Calculated properties

- amorphous SiO2 surface model (OH coverage = 4.1 nm⁻²), band of the symmetric C-H stretch of CH3 bonded to N (4 modes per cell) at the reacting site before the step O-H* + O-Hf(C5H5)(NMe2)2* → (O)2Hf(C5H5)(NMe2)* + HNMe2 (earlier: HfCp(NMe2)3 binds at O-H and loses NMe2 as HNMe2), slab model with a cell area of 1.5 nm²: r²SCAN+rVV10 (remark: one small patch, and a learned potential made the glass) average bond length for the stretching mode 1.100 Å, k∥ (Cartesian, interatomic, along the bond) 27.9 eV/Å²
- AlN(10-10) fully covered with Al–NH2 and N–H groups (one adsorbate per top-layer Al or N), band of the symmetric N-H stretch of weakly hydrogen-bonded NH2 bonded to Al (3 modes per cell) at the reacting site after the step N-H* + HfCl4 → N-HfCl3* + HCl, slab model with a cell area of 0.9 nm²: r²SCAN+rVV10 (remark: the product may have lower forms) average bond length for the stretching mode 1.014 Å, hydrogen-bond length from H to Cl or N 2.52 Å
- β-Si3N4(0001) surface terminated with 6.0 NH2 and 6.0 NH per nm², band of the N-H stretch of weakly hydrogen-bonded NH bonded to two Si (one mode per cell) at the reacting site before the step N-H* + Hf(NMe2)4 → N-Hf(NMe2)3* + HNMe2, slab model with a cell area of 1.5 nm²: r²SCAN+rVV10 average bond length for the stretching mode 1.021 Å, k∥ (Cartesian, interatomic, along the bond) 38.1 eV/Å², H···N hydrogen-bond length 2.24 Å
- Si(100)-(2×1) with 0.5 ML NH2 and 0.5 ML H (one of each on every dimer, NH2 all on one side of the row), band of the N-H stretch of NH bonded to Hf and Si (one mode per cell) at the reacting site after the step N-H* + HfCl4 → N-HfCl3* + HCl, slab model with a cell area of 1.2 nm²: GGA-PBEsol (remark: the product may have lower forms) average bond length for the stretching mode 1.032 Å